Calculated properties

Ag6SbF12 (No. 148) / r2SCAN+rVV10 / volume per atom: 15.4 Å^3/atom
Lu8Bi7TeO32 (No. 5) / r2SCANh / volume per atom: 12.5 Å^3/atom